Calculated properties

When trigonal Pb7Ge9 (lead germanide) (P3m1) is calculated with HSE06, the near-Fermi-level density of states (DOS, window half-width ≈ 0.4 eV) is 0.182 states/eV per atom.

We ran PET-OMat-S (machine-learned potential) on L12 PtPd3 (Pm-3m) (-3% biaxial strain in the (001) plane) and found that its atomic volume is 15.1 Å^3/atom.